First-principles data

In3AlO6 [R3] by DFT-PBE => conduction-band effective mass 0.19 mₑ
Al12P6BiSb4As [Cm, No. 8] by DFT (LDA) => conduction-band effective mass 0.15 mₑ
Li4Cl3Br [Cmmm, No. 65] by DFT-PBE => conduction-band effective mass 0.45 mₑ
GaNbO4 [P2/m, No. 10] by PBE+D3(BJ) => conduction-band effective mass 0.58 mₑ
GeSi4C5 [Cm, No. 8], under an applied pressure of 12 GPa by GFN1-xTB (tight binding) => conduction-band effective mass 0.40 mₑ
W3MoS8 [P-6m2, No. 187], [1-100], [0001] shear strain component = +0.75% by DFT-PBEsol (remark: doubtful) => conduction-band effective mass 0.53 mₑ
cubic SrHfO3 [Pm-3m] by DFT-PBE => conduction-band effective mass 0.49 mₑ
SbSeI [Pnma, No. 62] by PBEsol+D3(BJ) => conduction-band effective mass 0.24 mₑ
Cu2Ga2SSe3 [C2, No. 5] by DFT (LDA) (remark: doubtful: the gap is so narrow that the bands may be inverted) => conduction-band effective mass 0.05 mₑ
In4AlP5 [Imm2, No. 44], biaxially strained by -2.4% in the (100) plane, cell otherwise fixed by DFT-PBE => conduction-band effective mass 0.10 mₑ
Bi2Te3, nanosheet by r2SCAN+D3(BJ) => conduction-band effective mass 0.13 mₑ
ScNbO4 [P-4m2, No. 115], constrained to the AlNbO4 lattice by DFT-PBE (remark: doubtful) => conduction-band effective mass 0.65 mₑ
MgZnO2 [Cm, No. 8], biaxially strained by +2% in the (010) plane, cell otherwise fixed by DFT-PBEsol => conduction-band effective mass 0.25 mₑ
AlSc3O6 [R3], +3% uniaxial strain along [0001] by AM05 (remark: doubtful) => conduction-band effective mass 2.35 mₑ
Cu4Mg4AsP3 [P-43m, No. 215] by DFT-PBE => conduction-band effective mass 0.07 mₑ
BaH2GeO4 [I-42d, No. 122] by mBJ => conduction-band effective mass 0.56 mₑ
BaPbZr2O6 [Pmm2, No. 25], ε_biax = +1.5% in the (001) plane by rSCAN (remark: doubtful) => conduction-band effective mass 0.72 mₑ
defect chalcopyrite HgGa2Se4, -1.5% uniaxial strain parallel to [001] by DFT-PBE => conduction-band effective mass 0.11 mₑ
Ge2BiSb3Te8 [Pm], -1% biaxial strain in the (001) plane by rev-vdW-DF2 (remark: doubtful: the gap is so narrow that the bands may be inverted) => conduction-band effective mass 0.12 mₑ
Cs2TlBiF6 [Fm-3m, No. 225] by SCAN => conduction-band effective mass 0.43 mₑ
HfZrGe2O8 [I-4m2, No. 119] by DFT (LDA) => conduction-band effective mass 0.51 mₑ
zinc-blende SiC by DFT-r2SCAN (remark: doubtful: the result may have an error that comes from the set-up or the analysis) => conduction-band effective mass 0.29 mₑ [experiment: electron mass 0.31 m_e (zincblende)]
CdSnO2 [P4/nmm, No. 129] by r2SCAN+rVV10 => conduction-band effective mass 0.45 mₑ
WSeS [P-3m1], +2.4% uniaxial strain along [1-100] by PBE+D3(BJ) => conduction-band effective mass 0.43 mₑ